DFT results

formula & symmetry & case & functional & result \\
\hline
Ba4Ga2Te2S5 & P4/mbm & at 300 K & r2SCAN+rVV10 & median free path (heat carriers) 36 nm; median speed (heat carriers) 2.1 km/s; median lifetime (heat carriers) 14 ps \\
CaGeO$_{3}$ garnet & - & - & r²SCAN & rms displacement at 298 K (Ca, c) 0.077 Å; rms displacement at 298 K (Ca, perpendicular to c) 0.078 Å; rms displacement at 298 K (Ge, c) 0.061 Å; rms displacement at 298 K (Ge, perpendicular to c) 0.061 Å; rms displacement at 298 K (O, c) 0.078 Å; rms displacement at 298 K (O, perpendicular to c) 0.078 Å \\